Simulation summary

| formula | space group | theory | first-neighbor distance r(Rh–Zn) [Å] | first-neighbor distance r(Nd–Rh) [Å] |
|---|---|---|---|---|
| NdRhZn | Pnma | DFT (r2SCAN) | 2.62 | 2.85 |